the reaction Ta(CH2)(CH3)* → Ta(CH3)* + CH2* on Al-terminated Al3Ta(110); harmonic transition-state theory on RPBE//rev-vdW-DF2 (remark: the saddle has no imaginary mode on a rigid slab); log10 of the forward rate coefficient in s⁻¹ at 200 °C: 3.3; log10 of the forward rate coefficient in s⁻¹ at 300 °C: 5.0; log10 of the forward rate coefficient in s⁻¹ at 400 °C: 6.2; log10 of the reverse rate constant in s⁻¹ at 300 °C, per site at unit coverages: 11.3
α-quartz SiO2 [P3221], C on O's site next to interstitial F, charge -1, C1 symmetry, local vibrational mode: the only one, shared by the defect's F and C, in a phonon gap; HSE06 at r²SCAN's lattice (remark: its lab check passed, but had no case like this); harmonic vibrational wavenumber: 1033 cm-1
substitutional C on the O site plus added H near the a-SiO2/a-InGaZnO4 heterointerface (interface model 2), within non-crystalline SiO2, 1.7 Å from interface no. 1; HSE06 hybrid DFT (remark: one site in one model; the passivant doesn't stay bonded at the defect; includes a wider rearrangement of the stack; an unsure charge correction; not checked against measurements); H binding energy relative to interstitial H 5.0 Å into a-SiO2, positive if bound, E_F at the VBM of a-InGaZnO4: 1.40 eV
hexagonal La2O3 [P-3m1], Ti on La's site, in its lowest form at each charge; HSE06 hybrid DFT (remark: not checked against measurements); (2+/+) level relative to the valence band maximum: 0.57 eV; pressure dependence of the (+2/+1) level above E_V, d(E_T − E_V)/dP: -14 meV/GPa; pressure coefficient of E_C − ε(+2/+1): 19 meV/GPa
tetragonal Zr2Si (zirconium silicide) [I4/mcm, tetragonal]; r2SCAN meta-GGA (remark: not checked against measurements); a-axis ρ₀λ figure of merit in the constant-mean-free-path approximation: 28.6 ×10⁻¹⁶ Ω m²; resistivity–mean free path product for transport along c, constant-λ approximation: 11.7 ×10⁻¹⁶ Ω m²; product of bulk resistivity and electron mean free path, averaged over current directions, with constant mean free path: 19.3 ×10⁻¹⁶ Ω m²
amorphous In-Zn oxide (In:Zn = 1:3), In atom (with a share of the trapped electrons; neighbours O at 2.18, 2.21, 2.24 and 2.30 Å; nearest metal Zn at 2.70 Å; 3.6 Å from the defect) at interstitial H (charge -1; as a hydroxyl; nearest metals Zn at 2.3 Å, Zn at 2.4 Å, Zn at 2.5 Å, Zn at 2.7 Å and Zn at 2.9 Å); HSE06 on r²SCAN geometries (remark: such values missed their lab check, which had only other elements; a learned potential made the glass; it may ionize in a larger cell; metals trap two of the electrons, and in HSE06 such forms are almost never as stable as charge +1; includes a lasting rearrangement of the glass); ¹¹⁵In NQCC (C_Q): -126 MHz; η_Q: 0.87
Si(100)-(2×1), with one Cl on each dimer atom, then modified (Cl replaced by F: 3.4 per nm²), recoil ejection of SiF from the surface, kick along the outward normal to the group SiF as a whole, which has 3 Si-Si bonds to the surface and whose Si lies 1.93 Å below the highest atom, 1.18 nm² cell at 0 K, one trajectory after a recoil of 8.091 eV; r²SCAN molecular dynamics; vertical displacement of SiF at 9.19 fs: 0.52 Å; vertical displacement of SiF at 19.33 fs: 1.02 Å; vertical displacement of SiF at 31.72 fs: 1.51 Å; vertical displacement of SiF at 47.55 fs: 2.01 Å; vertical displacement of SiF at 66.97 fs: 2.55 Å; vertical displacement of SiF at 85.9 fs: 3.00 Å
amorphous mixed oxide of indium, gallium and zinc in the atomic proportions 5:1:6, Ga atom (neighbours O at 1.83, 1.86 and 1.89 Å; H at 1.61 Å; nearest metal In at 3.02 Å; 1.61 Å from the defect) at an O vacancy holding two H (charge 0; as two H on metals; the missing O was bonded to 1 In, 1 Ga and 1 Zn; nearest metals Zn at 1.9 Å, Ga at 1.9 Å, In at 2.3 Å, Zn at 3.4 Å and Zn at 3.5 Å); r2SCAN meta-GGA (remark: not checked against measurements; a learned potential made the glass; with the core hole its sign may differ); initial-state Ga 1s core-level binding energy shift relative to the Ga average in the defect-free film: 0.24 eV; defect-induced initial-state shift in the Ga 1s binding energy of the same atom: 0.37 eV
In–N bond oxidation in InCl2(H2O)-NH2 (InN cluster model) by aqueous H2O2, 3 additional explicit water molecules, 1 M etchant, stepwise oxidation; ωB97M-V/SMD//B3LYP-D4 (remark: this method missed its lab check; no saddle was found, so a constrained structure stands in for it; includes the metal's uptake of water; the metal may hold too few waters); ΔG of TS1 for In-O bond formation at 25 °C with respect to the separate reactants: 47.0 kJ/mol
4H-SiC [P6_3mc, hexagonal], lead replacing silicon, 4H phase, 1×10^20 cm^-3 neutral defects on hexagonal Si sites, relaxation time approximation at 300 K; PBEsol (partly with r²SCAN force constants) + T-matrix and Boltzmann transport (remark: the same calculation in r2SCAN missed its lab check; from a small supercell, whose images affect the defect strongly); upper cutoff frequency for 50% of the cumulative phonon thermal conductivity: 6.5 THz; phonon MFP Λ at κ_cum/κ_L = 50%: 77 nm
interstitial O in a stack of monoclinic HfO2(010) between Mo(110) electrodes, 1.5 Å from the electrode's outer plane at interface 1, 9.4×10¹³ per cm²; HSE06 hybrid DFT (remark: one site in one model; not checked against measurements); ΔE_f at the gate-electrode Fermi level, O2 molecules as reference: -4.41 eV
amorphous mixed oxide of indium, gallium and zinc in the atomic proportions 4:1:1, O atom (neighbours In at 2.06 Å (which has 5 O), In at 2.08 Å (6 O), In at 2.12 Å (6 O); 2.97 Å from the defect) at an O vacancy holding one H (charge -1; as H on metal; the missing O was bonded to 3 In and 1 Zn; nearest metals Zn at 1.6 Å, In at 2.1 Å, In at 2.2 Å, In at 3.6 Å and In at 3.7 Å); LAK ΔSCF on r²SCAN geometries (remark: not checked against measurements; a learned potential made the glass; it may ionize in a larger cell; metals trap two of the electrons, and in HSE06 such forms are almost never as stable as charge +1; includes a lasting rearrangement of the glass; without the cell's charged background, about 0.2 eV higher per unit of positive charge); O 1s XPS binding energy shift vs. the mean over O atoms in the defect-free film: -0.50 eV
gaseous Os(OH)2, name: dihydroxoosmium; CCSD(T)//ωB97X-D3(BJ) (remark: not checked against measurements; a ground state's spin is unsure; not a one-electron transition, so may not be a spectrum's first strong band); first vertical ionization energy: 8.31 eV
gas-phase dissociative ionization e⁻ + ZnEt(NEt2) → Zn(NEt2) + C2H5⁺ + 2 e⁻; PBE0-D3(BJ)//ωB97X-D3(BJ) (remark: not checked against measurements); thermochemical threshold E_th(0 K): 11.06 eV
the reaction SiBrCl3* → SiBrCl2* + Cl* on Sc/Si-terminated ScSi(010) (axes c < a < b); optB88-vdW//rev-vdW-DF2 (remark: the same calculation in rev-vdW-DF2 missed its lab check; it probably has a faster way to split; no saddle, as the path falls straight to the products; a reactant or product has no intact minimum); peak energy of the proposed reaction pathway with respect to the gaseous reactant: -0.59 eV
antiparallel bilayer of MoSe2 on WSe2 in AbA AcA stacking, stacking written from the bottom layer up, anion sites capitalized, lattice mismatch fully accommodated by strain; optB86b-vdW (remark: not checked against measurements; sensitive to the choice of valence shells); stacking energy relative to AbA BaB: 73.73 meV per unit cell; vertical separation between the closest atomic planes of neighboring layers: 3.765 Å